Q: What does HSE06 give for monoclinic CdCu₂GeS₂Se₂ in C2 (temperature: 300)?
A: The lattice contribution to the thermal conductivity at 300 K, maximum over all directions (Boltzmann transport, HSE06) is 4.05 W m⁻¹ K⁻¹, the mean lattice contribution to the thermal conductivity at 300 K with all elements monoisotopic (Boltzmann equation, HSE06) is 3.95 W m⁻¹ K⁻¹, the 4ph share of the total scattering rate of heat-carrying phonons at 300 K (HSE06 phonon BTE) is 14.6 %, the phonon mean free path at 50% cumulative lattice thermal conductivity at 300 K (BTE, HSE06) is 142.3 nm, the a-axis lattice thermal conductivity at 300 K (BTE, HSE06) is 3.75 W m⁻¹ K⁻¹ and the lattice thermal conductivity κ_b at 300 K from HSE06 BTE calculations is 4.03 W m⁻¹ K⁻¹.

Task: estimate the HSE06 result for monoclinic As₄Si₃ in C2/m (temperature: 300).
Answer: lattice contribution to the thermal conductivity at 300 K, maximum over all directions (Boltzmann transport, HSE06) 30.43 W m⁻¹ K⁻¹, mean lattice contribution to the thermal conductivity at 300 K with all elements monoisotopic (Boltzmann equation, HSE06) 13.88 W m⁻¹ K⁻¹, 4ph share of the total scattering rate of heat-carrying phonons at 300 K (HSE06 phonon BTE) 8.1 %, phonon mean free path at 50% cumulative lattice thermal conductivity at 300 K (BTE, HSE06) 91.2 nm, a-axis lattice thermal conductivity at 300 K (BTE, HSE06) 2.78 W m⁻¹ K⁻¹ and lattice thermal conductivity κ_b at 300 K from HSE06 BTE calculations 30.43 W m⁻¹ K⁻¹

Task: estimate the HSE06 result for rutile tin dioxide (temperature: 300, grain: 20).
Answer: lattice contribution to the thermal conductivity at 300 K, maximum over all directions (Boltzmann transport, HSE06) 61.27 W m⁻¹ K⁻¹, mean lattice contribution to the thermal conductivity at 300 K with all elements monoisotopic (Boltzmann equation, HSE06) 49.53 W m⁻¹ K⁻¹, 4ph share of the total scattering rate of heat-carrying phonons at 300 K (HSE06 phonon BTE) 3.3 %, phonon mean free path at 50% cumulative lattice thermal conductivity at 300 K (BTE, HSE06) 83.7 nm, a-axis lattice thermal conductivity at 300 K (BTE, HSE06) 39.71 W m⁻¹ K⁻¹ and lattice thermal conductivity κ_b at 300 K from HSE06 BTE calculations 39.71 W m⁻¹ K⁻¹
Experimentally, it has a thermal conductivity of 55 W/(m K) (rutile, in the basal plane).

Task: estimate the HSE06 result for trigonal Al₂O₁₃Si₂SnTi₂ in P312 (temperature: 300).
Answer: lattice contribution to the thermal conductivity at 300 K, maximum over all directions (Boltzmann transport, HSE06) 15.72 W m⁻¹ K⁻¹, mean lattice contribution to the thermal conductivity at 300 K with all elements monoisotopic (Boltzmann equation, HSE06) 14.23 W m⁻¹ K⁻¹, 4ph share of the total scattering rate of heat-carrying phonons at 300 K (HSE06 phonon BTE) 3.0 %, phonon mean free path at 50% cumulative lattice thermal conductivity at 300 K (BTE, HSE06) 123.8 nm, a-axis lattice thermal conductivity at 300 K (BTE, HSE06) 15.72 W m⁻¹ K⁻¹ and lattice thermal conductivity κ_b at 300 K from HSE06 BTE calculations 15.72 W m⁻¹ K⁻¹